First-principles data

r2SCAN+rVV10 predicts that a 5-atom palladium cluster supported on bare β-Si3N4(0001) (lowest-energy structure found, unreacted with the surface) (remark: this method missed its lab check; the surface is metastable, as it has a lower form) has an island binding energy per atom with respect to well-separated adatoms (> 0 if bound) of -0.07 eV, an energy required to detach a single atom from the cluster onto the bare surface as an isolated adatom of -0.22 eV, a cohesive energy per atom of the adsorbed cluster, including its bonding to the surface, vs. free atoms (positive = bound) of 4.26 eV and a fragmentation energy into adsorbed clusters of 3 and 2 atoms of -0.68 eV.

rev-vdW-DF2 predicts that Mg_6 cluster on the bare buckled-dimer Ge(100) surface in its p(2×2) cell (lowest-energy structure found, unreacted with the surface) (remark: the same calculation in r2SCAN+rVV10 missed its lab check; an atom lies within the surface; a larger cell may hold a lower, longer shape; rests on an intact structure that is metastable against reacting with the surface; the flat form isn't level) has an island binding energy per atom with respect to well-separated adatoms (> 0 if bound) of 0.09 eV, a per-atom energy with the bulk metal as zero of -0.23 eV, a cohesive energy per atom of the adsorbed cluster, including its bonding to the surface, vs. free atoms (positive = bound) of 1.60 eV, a fragmentation energy into adsorbed clusters of 4 and 2 atoms of 0.24 eV and a fragmentation energy into adsorbed clusters of 3 and 3 atoms of 0.30 eV.

PBEsol predicts that a 3-atom Ti cluster on bare wurtzite ZnO(10-10) (lowest form found, including any reaction with the surface) (remark: the same calculation in r2SCAN+rVV10 missed its lab check; may include a change of the surface itself; an atom lies within the surface; it reacts with the surface, and a lower structure may well be missing) has an island binding energy per atom with respect to well-separated adatoms (> 0 if bound) of -0.33 eV and a per-atom energy with the bulk metal as zero of -2.43 eV.

rev-vdW-DF2 gives Sb_4 adsorbed on TMS-functionalized α-cristobalite SiO2(101) (2.4 O-TMS and 2.4 OH groups per nm²) (lowest-energy structure found, unreacted with the surface) (remark: the same calculation in r2SCAN+rVV10 missed its lab check; an atom lies within the surface; may include a change of the surface itself; includes the cost of raising sunken adatoms to the surface) an island binding energy per atom with respect to well-separated adatoms (> 0 if bound) of 2.28 eV.

PBEsol predicts that a 2-atom Pd cluster on θ-TaN(0001), with a full layer of NH in the places of the next N (lowest form found, unreacted with the surface) (remark: the same calculation in r2SCAN+rVV10 missed its lab check; rests on an intact structure that is metastable against reacting with the surface; the flat form may be barely stable, or a saddle; an idealized termination; the flat form isn't level) has an island binding energy per atom with respect to well-separated adatoms (> 0 if bound) of 0.41 eV, an energy required to detach a single atom from the cluster onto the bare surface as an isolated adatom of 0.83 eV, a per-atom energy with the bulk metal as zero of 2.72 eV and a cohesive energy per atom of the adsorbed cluster, including its bonding to the surface, vs. free atoms (positive = bound) of 1.72 eV.

r2SCAN+rVV10 predicts that a 6-atom Ag cluster on bare RuO2(110) (lowest form found, unreacted with the surface) (remark: this method missed its lab check; the slab's magnetism may be an artefact) has an island binding energy per atom with respect to well-separated adatoms (> 0 if bound) of 0.86 eV, an energy required to detach a single atom from the cluster onto the bare surface as an isolated adatom of 0.97 eV, a per-atom energy with the bulk metal as zero of 0.60 eV, a cohesive energy per atom of the adsorbed cluster, including its bonding to the surface, vs. free atoms (positive = bound) of 2.58 eV, a fragmentation energy into adsorbed clusters of 4 and 2 atoms of 0.82 eV and a fragmentation energy into adsorbed clusters of 3 and 3 atoms of 0.83 eV.

RPBE gives a 5-atom Ti cluster on bare RuAl(110) (lowest form found, unreacted with the surface) (remark: the same calculation in r2SCAN+rVV10 missed its lab check) an island binding energy per atom with respect to well-separated adatoms (> 0 if bound) of -0.25 eV, an energy required to detach a single atom from the cluster onto the bare surface as an isolated adatom of -0.09 eV, a per-atom energy with the bulk metal as zero of -0.31 eV, a cohesive energy per atom of the adsorbed cluster, including its bonding to the surface, vs. free atoms (positive = bound) of 5.12 eV and a fragmentation energy into adsorbed clusters of 3 and 2 atoms of -0.34 eV.

r2SCAN+rVV10 predicts that an adsorbed nickel cluster of 2 atoms on clean InP(110) (best structure found, including reacted configurations) (remark: this method missed its lab check; an atom lies within the surface; includes the cost of raising sunken adatoms to the surface; it reacts with the surface, and a lower structure may well be missing) has an island binding energy per atom with respect to well-separated adatoms (> 0 if bound) of 0.51 eV.

PBEsol predicts that a 3-atom Pt cluster on W(110), with half a layer of O in threefold hollows (2×1) (lowest form found, unreacted with the surface) (remark: the same calculation in r2SCAN+rVV10 missed its lab check; rests on an intact structure that is metastable against reacting with the surface) has an island binding energy per atom with respect to well-separated adatoms (> 0 if bound) of 0.20 eV, an energy required to detach a single atom from the cluster onto the bare surface as an isolated adatom of 0.44 eV and a per-atom energy with the bulk metal as zero of 0.19 eV.

PBEsol predicts that a 5-atom Sb cluster on monolayer MoTe2 (lowest form found, unreacted with the surface) (remark: the same calculation in r2SCAN+rVV10 missed its lab check) has an island binding energy per atom with respect to well-separated adatoms (> 0 if bound) of 1.97 eV, an energy required to detach a single atom from the cluster onto the bare surface as an isolated adatom of 1.46 eV, a cohesive energy per atom of the adsorbed cluster, including its bonding to the surface, vs. free atoms (positive = bound) of 2.58 eV and a fragmentation energy into adsorbed clusters of 3 and 2 atoms of 2.37 eV.

r2SCAN+rVV10 predicts that a cluster of 3 Pt atoms on a single layer of 1T-PtSe2 (lowest-energy structure found, unreacted with the surface) (remark: this method missed its lab check; rests on an intact structure that is metastable against reacting with the surface) has an island binding energy per atom with respect to well-separated adatoms (> 0 if bound) of 0.67 eV, an energy required to detach a single atom from the cluster onto the bare surface as an isolated adatom of 1.27 eV, a per-atom energy with the bulk metal as zero of 2.32 eV and a cohesive energy per atom of the adsorbed cluster, including its bonding to the surface, vs. free atoms (positive = bound) of 3.79 eV.

RPBE predicts that In ad-cluster of 3 atoms on Rh(111) (lowest-energy structure found, unreacted with the surface) (remark: the same calculation in r2SCAN+rVV10 missed its lab check) has an island binding energy per atom with respect to well-separated adatoms (> 0 if bound) of 0.01 eV, an energy required to detach a single atom from the cluster onto the bare surface as an isolated adatom of 0.01 eV and a cohesive energy per atom of the adsorbed cluster, including its bonding to the surface, vs. free atoms (positive = bound) of 2.88 eV.

rev-vdW-DF2 predicts that the Nb_5 cluster on α-Al2O3(0001) hydroxylated with 15.3 bridging OH per nm² (lowest-energy structure found, unreacted with the surface) (remark: the same calculation in r2SCAN+rVV10 missed its lab check; rests on an intact structure that is metastable against reacting with the surface) has an island binding energy per atom with respect to well-separated adatoms (> 0 if bound) of 3.25 eV, a per-atom energy with the bulk metal as zero of 2.61 eV and a fragmentation energy into adsorbed clusters of 3 and 2 atoms of 4.93 eV.

PBEsol predicts that Sb ad-cluster of 3 atoms on Cu(100) (lowest-energy structure found, unreacted with the surface) (remark: the same calculation in r2SCAN+rVV10 missed its lab check) has an island binding energy per atom with respect to well-separated adatoms (> 0 if bound) of 0.04 eV, an energy required to detach a single atom from the cluster onto the bare surface as an isolated adatom of -0.05 eV and a cohesive energy per atom of the adsorbed cluster, including its bonding to the surface, vs. free atoms (positive = bound) of 4.06 eV.

RPBE predicts that Mg_2 on TiN(111):NH, with NH in all sites of the next N layer (lowest-energy structure found, unreacted with the surface) (remark: the same calculation in r2SCAN+rVV10 missed its lab check; an idealized termination) has an island binding energy per atom with respect to well-separated adatoms (> 0 if bound) of 0.08 eV, an energy required to detach a single atom from the cluster onto the bare surface as an isolated adatom of 0.15 eV, a per-atom energy with the bulk metal as zero of 0.37 eV and a cohesive energy per atom of the adsorbed cluster, including its bonding to the surface, vs. free atoms (positive = bound) of 0.96 eV.

PBEsol predicts that a 3-atom Nb cluster on Mo(110) (lowest form found, unreacted with the surface) (remark: the same calculation in r2SCAN+rVV10 missed its lab check) has an island binding energy per atom with respect to well-separated adatoms (> 0 if bound) of 0.46 eV, an energy required to detach a single atom from the cluster onto the bare surface as an isolated adatom of 0.76 eV and a per-atom energy with the bulk metal as zero of 0.40 eV.

r2SCAN+rVV10 gives Mg ad-cluster of 3 atoms on Ru(0001) (lowest-energy structure found, unreacted with the surface) (remark: this method missed its lab check; a much lower form may have been missed; the program warned about an electronic state; the heaped form may be barely stable, or a saddle) an island binding energy per atom with respect to well-separated adatoms (> 0 if bound) of -0.09 eV, an energy required to detach a single atom from the cluster onto the bare surface as an isolated adatom of -0.16 eV, a per-atom energy with the bulk metal as zero of -0.79 eV and a cohesive energy per atom of the adsorbed cluster, including its bonding to the surface, vs. free atoms (positive = bound) of 2.61 eV.

PBEsol predicts that Ti ad-cluster of 5 atoms on Pt(111) (lowest-energy structure found, unreacted with the surface) (remark: the same calculation in r2SCAN+rVV10 missed its lab check; a larger cell may hold a lower, longer shape) has an island binding energy per atom with respect to well-separated adatoms (> 0 if bound) of -0.81 eV, a per-atom energy with the bulk metal as zero of -0.72 eV and a cohesive energy per atom of the adsorbed cluster, including its bonding to the surface, vs. free atoms (positive = bound) of 6.55 eV.

PBEsol predicts that a 2-atom Ir cluster on Si(100)-(2×1), with one Cl on each dimer atom (lowest form found, including any reaction with the surface) (remark: the same calculation in r2SCAN+rVV10 missed its lab check; an atom lies within the surface; the lowest form lies wholly beneath the top layer; it reacts with the surface, and a lower structure may well be missing) has an island binding energy per atom with respect to well-separated adatoms (> 0 if bound) of 0.73 eV and a per-atom energy with the bulk metal as zero of 0.62 eV.

rev-vdW-DF2 predicts that an adsorbed cobalt cluster of 4 atoms on clean monoclinic ZrO2(-111) (lowest-energy structure found, unreacted with the surface) (remark: the same calculation in r2SCAN+rVV10 missed its lab check; rests on an intact structure that is metastable against reacting with the surface) has an island binding energy per atom with respect to well-separated adatoms (> 0 if bound) of 1.48 eV and an energy required to detach a single atom from the cluster onto the bare surface as an isolated adatom of 2.02 eV.

PBEsol gives an adsorbed palladium cluster of 6 atoms on clean GaAs(110) (lowest-energy structure found, unreacted with the surface) (remark: the same calculation in r2SCAN+rVV10 missed its lab check; an atom lies within the surface; a larger cell may hold a lower, longer shape; rests on an intact structure that is metastable against reacting with the surface; a cluster fell apart in this method; the flat form isn't level) an island binding energy per atom with respect to well-separated adatoms (> 0 if bound) of -0.02 eV, an energy required to detach a single atom from the cluster onto the bare surface as an isolated adatom of 0.39 eV, a per-atom energy with the bulk metal as zero of 0.30 eV, a cohesive energy per atom of the adsorbed cluster, including its bonding to the surface, vs. free atoms (positive = bound) of 4.14 eV and a fragmentation energy into adsorbed clusters of 3 and 3 atoms of 0.29 eV.

r2SCAN+rVV10 predicts that Mo_4 cluster on the bare (0001) surface of hexagonal La2O3 (lowest-energy structure found, unreacted with the surface) (remark: this method missed its lab check; a much lower form may have been missed; the flat form isn't level) has an island binding energy per atom with respect to well-separated adatoms (> 0 if bound) of 2.39 eV, an energy required to detach a single atom from the cluster onto the bare surface as an isolated adatom of 3.14 eV, a per-atom energy with the bulk metal as zero of 2.79 eV, a cohesive energy per atom of the adsorbed cluster, including its bonding to the surface, vs. free atoms (positive = bound) of 3.20 eV and a fragmentation energy into adsorbed clusters of 2 and 2 atoms of 3.00 eV.

PBEsol predicts that a 3-atom titanium nucleus on the surface of monolayer MoS2 (lowest-energy structure found, unreacted with the surface) (remark: the same calculation in r2SCAN+rVV10 missed its lab check; the intact adatom is only metastable; rests on an intact structure that is metastable against reacting with the surface) has an island binding energy per atom with respect to well-separated adatoms (> 0 if bound) of 1.39 eV and an energy required to detach a single atom from the cluster onto the bare surface as an isolated adatom of 2.98 eV.

PBEsol predicts that a 5-atom Zn cluster on monolayer MoSe2 (lowest form found, unreacted with the surface) (remark: the same calculation in r2SCAN+rVV10 missed its lab check; a larger cell may hold a lower, longer shape) has an island binding energy per atom with respect to well-separated adatoms (> 0 if bound) of 0.36 eV, an energy required to detach a single atom from the cluster onto the bare surface as an isolated adatom of 0.49 eV, a per-atom energy with the bulk metal as zero of 1.05 eV, a cohesive energy per atom of the adsorbed cluster, including its bonding to the surface, vs. free atoms (positive = bound) of 0.53 eV and a fragmentation energy into adsorbed clusters of 3 and 2 atoms of 0.67 eV.

HSE06+D3(BJ)//r2SCAN+rVV10 predicts that a 2-atom zinc nucleus on the surface of monolayer WS2 (lowest-energy structure found, unreacted with the surface) (remark: the same calculation in r2SCAN+rVV10 missed its lab check) has an island binding energy per atom with respect to well-separated adatoms (> 0 if bound) of -0.05 eV, an energy required to detach a single atom from the cluster onto the bare surface as an isolated adatom of -0.09 eV and a cohesive energy per atom of the adsorbed cluster, including its bonding to the surface, vs. free atoms (positive = bound) of 0.35 eV.

HSE06+D3(BJ)//r2SCAN+rVV10 predicts that a 2-atom Sb cluster on hydroxylated monoclinic HfO2(-111), with 2.3 terminal OH and 2.3 bridging OH per nm² (lowest form found, unreacted with the surface) (remark: the same calculation in r2SCAN+rVV10 missed its lab check) has an island binding energy per atom with respect to well-separated adatoms (> 0 if bound) of 1.07 eV, an energy required to detach a single atom from the cluster onto the bare surface as an isolated adatom of 2.14 eV and a cohesive energy per atom of the adsorbed cluster, including its bonding to the surface, vs. free atoms (positive = bound) of 2.13 eV.

HSE06+D3(BJ)//r2SCAN+rVV10 predicts that an adsorbed magnesium cluster of 2 atoms on clean AlN(10-10) (lowest-energy structure found, unreacted with the surface) (remark: the same calculation in r2SCAN+rVV10 missed its lab check; the program warned about an electronic state) has an island binding energy per atom with respect to well-separated adatoms (> 0 if bound) of -0.02 eV, an energy required to detach a single atom from the cluster onto the bare surface as an isolated adatom of -0.03 eV and a cohesive energy per atom of the adsorbed cluster, including its bonding to the surface, vs. free atoms (positive = bound) of 1.54 eV.

r2SCAN+rVV10 predicts that an adsorbed magnesium cluster of 5 atoms on clean ZrN(100) (lowest-energy structure found, unreacted with the surface) (remark: this method missed its lab check; a larger cell may hold a lower, longer shape) has an island binding energy per atom with respect to well-separated adatoms (> 0 if bound) of 0.46 eV, a per-atom energy with the bulk metal as zero of 0.07 eV, a cohesive energy per atom of the adsorbed cluster, including its bonding to the surface, vs. free atoms (positive = bound) of 1.75 eV and a fragmentation energy into adsorbed clusters of 3 and 2 atoms of 0.94 eV.

r2SCAN+rVV10 predicts that 6-atom Mn nanocluster on bare Si-Co-Si-terminated CoSi2(111) (lowest-energy structure found, unreacted with the surface) (remark: this method missed its lab check; a larger cell may hold a lower, longer shape; the flat form isn't level) has an island binding energy per atom with respect to well-separated adatoms (> 0 if bound) of -0.83 eV, an energy required to detach a single atom from the cluster onto the bare surface as an isolated adatom of -0.75 eV, a cohesive energy per atom of the adsorbed cluster, including its bonding to the surface, vs. free atoms (positive = bound) of 3.72 eV and a fragmentation energy into adsorbed clusters of 4 and 2 atoms of -0.97 eV.

r2SCAN+rVV10 gives Pd ad-cluster of 3 atoms on Al(111) (lowest-energy structure found, unreacted with the surface) (remark: this method missed its lab check) an island binding energy per atom with respect to well-separated adatoms (> 0 if bound) of 0.16 eV, an energy required to detach a single atom from the cluster onto the bare surface as an isolated adatom of 0.30 eV and a cohesive energy per atom of the adsorbed cluster, including its bonding to the surface, vs. free atoms (positive = bound) of 4.74 eV.

PBEsol predicts that a 6-atom Mn cluster on Ti(0001) (lowest form found, unreacted with the surface) (remark: the same calculation in r2SCAN+rVV10 missed its lab check; includes a change of the slab's own moment; the program warned about an electronic state; the slab's magnetism may be an artefact; its magnetic state differs between methods) has an island binding energy per atom with respect to well-separated adatoms (> 0 if bound) of 0.32 eV and a cohesive energy per atom of the adsorbed cluster, including its bonding to the surface, vs. free atoms (positive = bound) of 4.01 eV.

r2SCAN+rVV10 predicts that Sb ad-cluster of 3 atoms on Ir(111) (lowest-energy structure found, unreacted with the surface) (remark: this method missed its lab check) has an island binding energy per atom with respect to well-separated adatoms (> 0 if bound) of -0.09 eV, an energy required to detach a single atom from the cluster onto the bare surface as an isolated adatom of -0.17 eV and a cohesive energy per atom of the adsorbed cluster, including its bonding to the surface, vs. free atoms (positive = bound) of 4.73 eV.